Pt5Zr3 in P4/mmm, No. 123 was studied in r2SCAN, where its permittivity at 633 nm (ε1) equals 9.7 and its permittivity at 633 nm (ε2) equals 12.